{"formula": "clean Ir(111)", "case": "ordered monolayer of the alkyne C20H38 (R-C≡CH → RCC* + ½ H2, R = octadecyl), 4.49 molecules per nm², 2 per cell", "xc": "rev-vdW-DF2", "remark": "not checked against measurements; a thicker slab probably binds a little more strongly", "ΔE_rxn per molecule (vs uncoated surface + gas, negative if favourable) [eV]": -3.08, "monolayer formation energy per unit area from the uncoated surface and the gas (negative if favourable) [eV/nm²]": -13.8}
{"formula": "clean GaN(10-10)", "case": "ordered monolayer of the thiol C11H24OS (R-SH → RS* + H*, R = 11-hydroxyundecyl, H* on a surface anion), 3.04 molecules per nm², 1 per cell", "xc": "r²SCAN+rVV10 on rev-vdW-DF2 geometries", "remark": "not checked against measurements", "ΔE_rxn per molecule (vs uncoated surface + gas, negative if favourable) [eV]": -3.86}
{"formula": "bare GeO2(110) in the rutile structure", "case": "ordered monolayer of the alcohol C10H5F17O (R-OH → RO* + H*, R = 1H,1H,2H,2H-perfluorodecyl, H* on a surface anion), 3.74 molecules per nm², 2 per cell", "xc": "optB88-vdW on rev-vdW-DF2 geometries", "remark": "not checked against measurements; sensitive to the slab's thickness; protons moved, so the layer isn't quite the equation's product", "ΔE_rxn per molecule (vs uncoated surface + gas, negative if favourable) [eV]": -2.64}
{"formula": "clean Rh(111)", "case": "ordered monolayer of the carboxylic acid C9H18O2 (R-COOH → RCOO* + ½ H2, R = octyl), 5.36 molecules per nm², 1 per cell", "xc": "optB88-vdW on rev-vdW-DF2 geometries", "remark": "not checked against measurements", "ΔE_rxn per molecule (vs uncoated surface + gas, negative if favourable) [eV]": -1.79}
{"formula": "clean AlN(10-10)", "case": "ordered monolayer of the thiol C6HF5S (R-SH → RS* + H*, R = pentafluorophenyl, H* on a surface anion), 4.32 molecules per nm², 2 per cell", "xc": "optB88-vdW on rev-vdW-DF2 geometries", "remark": "not checked against measurements", "ΔE_rxn per molecule (vs uncoated surface + gas, negative if favourable) [eV]": -3.36}